Computed values

Within r²SCAN+rVV10, Nb5SbO6 (I4/mmm, tetragonal) is found to have a formation energy of -1.92 eV per atom.
In2Al4AsP5 (P3m1, trigonal) was studied in PET-OMat-S (machine-learned potential), where its formation energy equals -0.45 eV per atom.
Zn5S2Te3 (R3m) was studied in AM05 (remark: doubtful: it includes the strain energy of another functional's geometry), where its formation energy equals -0.48 eV per atom.
Within r2SCAN meta-GGA, YScInN3 (C2/m, monoclinic) is found to have a formation energy of -1.34 eV per atom.
In4Ga2P3SbAs2 (Cm, monoclinic) was studied in DFT (PBEsol), where its formation energy equals -0.19 eV per atom.
Within r2SCAN meta-GGA, Mg4Zn2CdO7 (C2/m, monoclinic) is found to have a formation energy of -2.27 eV per atom.
Within r2SCAN meta-GGA, Ir3Te5Se (Cm, monoclinic) is found to have a formation energy of -0.37 eV per atom.
Within PET-MAD-S 1.6 (machine-learned potential), Ag2In5 (C2/m, monoclinic) is found to have a formation energy of 0.02 eV per atom.
H4MnO2Br2 (C2/m, monoclinic) was studied in DFT (PBEsol) (remark: not the ground state), where its formation energy equals -1.00 eV per atom.
Within MACE-MPA-0 (machine-learned potential), In5GaSb2As4 (Pm, monoclinic) is found to have a formation energy of -0.20 eV per atom.
MnFeCo (Fmm2, orthorhombic) was studied in DFT (PBE), where its formation energy equals 0.09 eV per atom.
Within MACE-MPA-0+D3(BJ) (machine-learned potential), LiOH (lithium hydroxide) (P4/nmm, tetragonal) is found to have a formation energy of -1.73 eV per atom. Experiment gives it a formation enthalpy of -115.84 kcal/mol (298.15 K).
Within PET-OMAD-S+D3(BJ) (machine-learned potential), an isolated sheet of AlB3N2P2 (Cm, monoclinic) (1 monolayer) is found to have a formation energy of -0.26 eV per atom.
Within DFT (PBEsol), rutile SnO2 (P42/mnm) is found to have a formation energy of -1.75 eV per atom. As measured, it has a formation enthalpy of -580.7 kJ/mol, or -2.006 eV/atom (tetragonal, 298 K).
Within PET-MAD-S 1.6+D3(BJ) (machine-learned potential), an isolated sheet of Sn3SSe5 (R3, rhombohedral) (1 monolayer) is found to have a formation energy of -0.38 eV per atom.
Within vdW-DF, an isolated sheet of O1-nickel dioxide (1 monolayer) is found to have a formation energy of -0.77 eV per atom.
Within DFT (PBEsol), Ge3SnSi2N8 (C2, monoclinic) is found to have a formation energy of -0.37 eV per atom.
WMo2ReS8 (Pm, monoclinic) was studied in PBE+D3(BJ), where its formation energy equals -0.85 eV per atom.
Within DFT (PBE), MgCdZnO3 (Cmc2_1, orthorhombic) is found to have a formation energy of -1.69 eV per atom.
Cd2AlGa3S8 (C2, monoclinic) was studied in SevenNet-0 (machine-learned potential), where its formation energy equals -0.76 eV per atom.
Within SevenNet-l3i5 (machine-learned potential), MgZnSi2P3N (P1) is found to have a formation energy of -0.43 eV per atom.
Within DFT (PBEsol), TiNb5Cr2C4 (Pm, monoclinic) is found to have a formation energy of -0.45 eV per atom.
Within vdW-DF-cx, NiCu2 (Immm) (remark: doubtful: it includes the strain energy of another functional's geometry) is found to have a formation energy of 0.03 eV per atom.
Within PET-MAD-S 1.6 (machine-learned potential), Cd8Se3STe4 (P3m1, trigonal) is found to have a formation energy of -0.65 eV per atom.